Calculated properties

1. La3CrAlS7 (space group P63), neutral S vacancy (site 2 of 3), 24-atom cell, from the pure elements: hybrid DFT (HSE06) (remark: doubtful: it includes the strain energy of another functional's geometry) E_form 3.7 eV
2. BaCa2Au2 (space group Cmc21, No. 36), neutral gold monovacancy (V_{Au}) (7-fold site), pure-element reservoirs, 30-atom supercell: BEEF-vdW (remark: doubtful: it includes the strain energy of another functional's geometry) E_form 1.7 eV
3. MnFeSi (space group P3m1, No. 156), neutral silicon monovacancy (V_{Si}) (next to 5 Fe and 3 Mn), pure-element reservoirs, 36-atom supercell: PET-OMat-S (machine-learned potential) (remark: not the ground state) E_form 3.1 eV
4. Co3In7 (space group Im-3m, No. 229), neutral cobalt-on-indium antisite (Co_{In}) (7-fold site), In-rich case, periodic cell with 40 atoms: AM05 (remark: doubtful: it includes the strain energy of another functional's geometry) E_form 1.4 eV
5. Au7Cu2 (space group P-62m), neutral Au vacancy (11-fold site), 27-atom cell, Au-rich: hybrid DFT (HSE06) (remark: doubtful: it includes the strain energy of another functional's geometry) E_form 0.4 eV
6. La2RuPt3As4 (space group P-4m2), neutral La vacancy, 30-atom cell, from the pure elements: r²SCAN+SOC (remark: doubtful: it includes the strain energy of another functional's geometry) E_form 4.5 eV
7. Re4Al11 (space group P-1, No. 2), neutral aluminum monovacancy (V_{Al}) (site 4 of 6), Re-rich case, periodic cell with 30 atoms: DFT (PBEsol) E_form 2.1 eV
8. In2AlAs3 (space group P63mc, No. 186), neutral native indium interstitial (In_{i}), pure-element reservoirs, 36-atom supercell: DFT (r2SCAN) (remark: doubtful) E_form 3.0 eV
9. CdHgZn6Se8 (space group P-42m), neutral Cd interstitial, 32-atom cell, from the pure elements: hybrid DFT (HSE06) (remark: doubtful: it includes the strain energy of another functional's geometry) E_form 2.5 eV
10. RuPt12Pd3 (space group P4/mmm, No. 123), neutral platinum monovacancy (V_{Pt}) (site 4 of 5), pure-element reservoirs, 32-atom supercell: MACE-MPA-0 (machine-learned potential) E_form 1.1 eV
11. VCrMnSi (space group F-43m, No. 216), neutral chromium monovacancy (v_{Cr}), pure-element reservoirs, 32-atom supercell: DFT-LDA (remark: doubtful: it includes the strain energy of another functional's geometry) E_form 1.3 eV
12. Ca2TeO5 (space group C2/c, No. 15), neutral tellurium-on-calcium antisite (Te_{Ca}), pure-element reservoirs, 32-atom supercell: hybrid DFT (HSE06) (remark: doubtful: it includes the strain energy of another functional's geometry) E_form 6.6 eV
13. SnSi3C2Ge2 (space group Pm, No. 6), neutral silicon monovacancy (V_{Si}) (site 3 of 6), pure-element reservoirs, 32-atom supercell: DFT (r2SCAN) E_form 0.9 eV
14. SrCo2N2 (space group I4/mcm, No. 140), neutral strontium monovacancy (V_{Sr}), pure-element reservoirs, 30-atom supercell: r²SCAN+rVV10 E_form 4.1 eV
15. CuSO3 (space group C2/m, No. 12), neutral oxygen monovacancy (V_{O}) (3-fold site), pure-element reservoirs, 30-atom supercell: HSE06+D3(BJ) (remark: doubtful: it includes the strain energy of another functional's geometry) E_form 3.1 eV
16. MgY2ScC (space group P4/mmm, No. 123), neutral yttrium monovacancy (V_{Y}), pure-element reservoirs, 30-atom supercell: TM (remark: doubtful: it includes the strain energy of another functional's geometry) E_form 3.9 eV